First-principles data

Crystal & Space group & System & Theory & Remark & Result \\
\hline
the gas-phase dissociation GaCpCl2⁺ (rearranged) → GaCl2 + Cp⁺ & - & - & ωB97M-V//ωB97X-D3(BJ) & not checked against measurements & dissociation energy at 0 K 2.42 eV \\
ZnInGaO4 & R3m & As on Zn's site, with the pure elements as reservoirs & rev-vdW-DF2 with HSE06 band edges & an unsure finite-size correction; not checked against measurements & formation energy with Fermi level in mid gap -0.40 eV; most stable charge with Fermi level in mid gap 3 e \\
amorphous SiO$_2$ with 4.1 OH per 100 Å² of surface & - & reaction [C7H18NO2Si]* + Ru(tmm)(CO)3 → [C7H18NO2Si]Ru(tmm)(CO)2* + CO (Ru(tmm)(CO)3 = tricarbonyl(trimethylenemethane)ruthenium) at a full inhibitor layer of (3-aminopropyl)triethoxysilane (bound by APTES + H* → SiC7H18NO2* + C2H6O; 1.4 per nm²), 1.45 nm² cell, gas at 10 Pa & transition-state theory on optB88-vdW//r2SCAN+rVV10 & not checked against measurements; an unconfirmed saddle; one patch of a glass that a learned potential made; other bonds change too; the slab has a lower form; with estimated vibrations & log10 of the net rate per site in s⁻¹, ignoring competing reactions (150 °C) -10.5; log10 of the net rate per site in s⁻¹, ignoring competing reactions (250 °C) -8.9; log10 of the net rate per site in s⁻¹, ignoring competing reactions (350 °C) -7.7 \\
In-Ga-O in the amorphous phase (In:Ga at. ratio 1:2) & - & O atom (bonded to 1 In and 2 Ga; to 2 In and 1 Ga without the defect; 2.08 Å from the defect) at an O vacancy holding one H (charge +1; as H on metal; the missing O was bonded to 2 In and 2 Ga; nearest metals Ga at 1.8 Å, Ga at 2.2 Å, In at 2.3 Å, In at 2.7 Å and Ga at 3.5 Å) & r²SCAN & not checked against measurements; a learned potential made the glass; includes a lasting rearrangement of the glass; without the cell's charged background, about 0.2 eV higher per unit of positive charge; with the core hole its sign may differ & initial-state O 1s binding-energy shift (relative to its element's mean in the defect-free film) 0.03 eV; initial-state O 1s binding-energy shift (relative to the same atom without the defect) 0.37 eV \\
dissociation of adsorbed CH$_2$C into adsorbed CHC and an adsorbed H atom on Si-terminated PtSi(011) (axes b < a < c) & - & - & harmonic transition-state theory on rev-vdW-DF2 & this method missed its lab check on barriers; the surface itself rearranges & log10 of the forward rate constant in s⁻¹ (200 °C) 6.2; log10 of the forward rate constant in s⁻¹ (300 °C) 7.4; log10 of the forward rate constant in s⁻¹ (400 °C) 8.3 \\
splitting of a free TaHF molecule into neutral TaF and H fragments & - & - & B2GP-PLYP-D3(BJ)//ωB97X-D3(BJ) & not checked against measurements; a ground state's spin is unsure; spin-contaminated & bond dissociation energy at 0 K 2.74 eV \\
dimerized Si(100)-(2×1) with one terminal Si-H bond per dimer atom & - & etch step (*Si)2(*SiH)SiF + HF(g) → (*Si)2SiF2 + *SiH2 (HF breaking the Si-Si dimer bond; doped with P; P in place of a subsurface Si, two bonds from the site), 1.18 nm² cell & HSE06-D3(BJ)//r2SCAN+rVV10 & r2SCAN+rVV10 missed its lab check on barriers; a state is metallic, and so sensitive to the k-mesh; for very heavy doping, and the dopant's effect is uncertain by about 0.1 eV; its electronic state is in doubt & activation barrier (from the adsorbed state) 1.59 eV; transition-state energy (relative to the separated reactants) 1.26 eV; reverse barrier 2.45 eV \\
a single Cu adatom on two layers of pseudomorphic Nb on W(110) & - & - & RPBE & the same calculation in r2SCAN+rVV10 missed its lab check on metal adatoms; the added element's arrangement is assumed & adsorption energy from the free atom (negative if bound) -2.998 eV \\
gas-phase dissociation IrMeF → IrMe + F & - & - & B2GP-PLYP-D3(BJ)//ωB97X-D3(BJ) & not checked against measurements; a ground state's spin is unsure & bond dissociation energy at 0 K 4.00 eV \\
gas-phase reaction Ru(C2H5)Cp(CO) + Si(OH)3(Si(OH)3) → Ru(Si(OH)3)2(C2H5)Cp(CO) & - & second reactant: a molecular model of an oxygen vacancy, which is an Si-Si bond; surface modeled: silica & ωB97X-D3(BJ) & - & reaction entropy at 298 K and 1 bar -224.6 J/(mol K); zero-point contribution to the reaction enthalpy 18.7 kJ/mol \\
pair of bare Pt(111) and, as its reference, amorphous SiO$_2$ with 4.1 OH/nm² & - & initial uptake of HfCl4 after the inhibitor bis(dimethylamino)dimethylsilane (100 Pa; a layer with a one-molecule gap in each cell wherever it stays), precursor at 10 Pa & transition-state theory on optB88-vdW//r2SCAN+rVV10 (no better than guessing on published processes) & r2SCAN+rVV10 missed its lab check on sticking probabilities; first steps on ideal surfaces, not a film's selectivity; one patch of a glass that a learned potential made; the slab has a lower form; this approach missed its lab check on selectivity; uptake on Pt(111) may be too high; uptake on SiO2 may be too high & log10 of the uptake rate on Pt(111) over that on SiO2 (150 °C) 0.1; log10 of the uptake rate on Pt(111) over that on SiO2 (250 °C) 0.5 \\
gas-phase reaction Sc(tfac)3 → Sc(tfac)2 + tfac & - & tfac: trifluoroacetylacetonato & a collision-limit estimate on ωB97M(2)//PBE0-D3(BJ) & not checked against measurements; the functionals disagree widely & log10 of an upper bound on the high-pressure rate constant in s⁻¹ (200 °C) -33.4; log10 of an upper bound on the high-pressure rate constant in s⁻¹ (300 °C) -23.9; log10 of an upper bound on the high-pressure rate constant in s⁻¹ (400 °C) -17.2 \\
gas-phase reaction Ga(tBu)Cl2 → GaHCl2 + Me2C=CH2 & - & - & ωB97M-V//PBE0-D3(BJ) & this method missed its lab check & activation enthalpy at 298 K (one step) 196.9 kJ/mol; Gibbs energy of activation at 298 K and 1 bar (one step) 202 kJ/mol; Gibbs energy of activation at 500 K and 1 bar (one step) 204 kJ/mol; Gibbs energy of activation at 700 K and 1 bar (one step) 207 kJ/mol \\
wurtzite gallium(III) nitride & - & N$_\text{i}$ center, charge +2, spin 1/2, about C1 symmetry, nucleus: Ga with 4 N at 1.88 to 2.05 Å, 2.7 Å from the atom with the most spin & HSE & - & quadrupole coupling eQVzz/h of ⁶⁹Ga 70.5 MHz; field-gradient asymmetry η 0.11; net spin on the atom (in its Voronoi cell) 0.031 electrons; net s spin on the atom (in its PAW sphere) 0.004 electrons; net p spin on the atom (in its PAW sphere) 0.027 electrons; net d spin on the atom (in its PAW sphere) 0.009 electrons \\
amorphous indium gallium zinc oxide with an atomic ratio of In:Ga:Zn = 1:3:2 & - & O atom (neighbours Ga at 1.78 Å (which has 4 O), Zn at 1.87 Å (4 O), Zn at 1.96 Å (4 O)), defect-free, quenched sample 3, 1 eV broadening, energy scale calibrated to ZnO's measured peak & r2SCAN with half a core hole & not checked against measurements; a learned potential made the glass & peak cross-section of the O K-edge absorption (1st of 4 peaks) 0.77 Mb; peak cross-section of the O K-edge absorption (2nd of 4 peaks) 1.10 Mb; peak cross-section of the O K-edge absorption (3rd of 4 peaks) 0.99 Mb; peak cross-section of the O K-edge absorption (4th of 4 peaks) 0.91 Mb \\
wurtzite zinc(II) oxide & P6$_3$mc & C$_\text{O}$ center, charge 0, spin 1, about C1 symmetry, nucleus: O with 4 Zn at 1.98 to 2.01 Å, 3.15 Å from the atom with the most spin & HSE & - & principal ¹⁷O hyperfine value (smallest in size) -8.46 MHz; principal ¹⁷O hyperfine value (middle in size) -8.64 MHz; principal ¹⁷O hyperfine value (largest in size) -20.5 MHz; core-polarization part of the isotropic ¹⁷O hyperfine coupling 3.25 MHz \\
reaction Ir(MeCp)(chd)(g) + 12 (CH3)2NNH2(g) → Ir(s) + 12 CH3NCH2(g) + 12 HCN(g) + 39/2 H2(g) & - & chd: 1,3-cyclohexadiene & rev-vdW-DF2 & this method missed its lab check, putting depositions too far uphill & electronic reaction energy 21.53 eV; reaction free energy with each gas at 1 bar (200 °C) -5.54 eV; reaction free energy with each gas at 1 bar (300 °C) -9.99 eV; reaction free energy with each gas at 1 bar (400 °C) -14.50 eV \\
free-standing ($\bar{1}$11) slab of monoclinic (P21/c) Hf$_{0.5}$Zr$_{0.5}$O$_2$ with 5 cation layers & - & Hf and Zr in alternate planes, with 3 HCl taken up on each face per 44 Å² cell & r2SCAN+rVV10 & not checked against measurements & mean bond length in cation layer 1 (counted from the surface, mean of both faces) 2.175 Å; mean bond length in cation layer 2 (counted from the surface, mean of both faces) 2.131 Å; mean bond length in cation layer 3 (counted from the surface, mean of both faces) 2.133 Å \\
gaseous SbMe⁻ & - & doublet, anion of: methylantimony & ωB97X-D3(BJ) & - & zero-point energy 0.929 eV; lowest harmonic wavenumber 460 cm-1; highest harmonic wavenumber 3111 cm-1 \\
cubic SrTiO3 & Pm-3m & W on Ti's site, in the growth that favours it most, with chemical potentials relative to the elements of 0 eV for W and -3.6 eV for Ti & r2SCAN with HSE06 band edges + a hydrogenic model with r2SCAN's band mass & not checked against measurements & formation energy with Fermi level at valence band top (charge +1) -2.69 eV; formation energy with Fermi level at valence band top (charge 0) 0.65 eV \\
hexagonal wurtzite Al$_{0.67}$Sc$_{0.33}$N with a cation-site Si fraction of 4.17% and an anion-site C fraction of 4.17% & - & stress-free, one quasi-random Al30Sc16Si2C2N46 cell, single domain & r2SCAN+rVV10 & this method missed its lab check & piezoelectric constant d33 19.9 pm/V; piezoelectric constant d31 -7.1 pm/V; piezoelectric constant d15 -2.3 pm/V; piezoelectric constant d33,f of a clamped film (along c) 11.37 pm/V \\
ionizing electron–ZrCl$_3$(NC$_4$H$_8$) collision in the gas phase that yields the ZrCl$_3$ cation, a neutral NC$_4$H$_8$ fragment and 2 free electrons & - & ligand: pyrrolidino & PBE0-D3(BJ)//ωB97X-D3(BJ) & not checked against measurements & thermochemical threshold energy at 0 K 11.54 eV \\
B$_2$H$_6$ on the hydroxylated ($\bar{1}$11) facet of monoclinic-phase HfO$_2$ bearing both terminal (2.3 nm⁻²) and bridging (2.3 nm⁻²) OH & - & coverage 0.76 per nm², reacted: 1 of its B on 1 O, 2 of its H on 1 Hf, rearranged, and in the adsorbate 1 B-H bond opened & HSE06-D3//r2SCAN+rVV10 & not checked against measurements; other products may be lower & reactive adsorption energy from the gas (negative if exothermic) -1.30 eV \\
single ruthenium atom on free-standing graphene with a V6 hexavacancy (one ring) & - & where it lands & r2SCAN+rVV10 & the spin state depends on the k-mesh & Hirshfeld moment of Ru 2.15 μB; net spin moment 1.86 μB \\